Computed values

Calculations on ordered Al2Te0.5Se0.5P in Fmm2 (at a pressure of 3 GPa) with PET-OMat-S (machine-learned potential) yield an average volume per atom of 20 A^3/atom.
Calculations on GaLiTe2 in R3m with DFT-PBE (remark: doubtful) yield an elastic stiffness constant C44 of 7.88 GPa, a Poisson's ratio (Voigt–Reuss–Hill average) of 0.344, a longitudinal wave velocity of the polycrystalline aggregate of 2.816 km/s, a transverse acoustic velocity vT in polycrystalline form of 1.373 km/s and a θD from elastic constants of 146.8 K.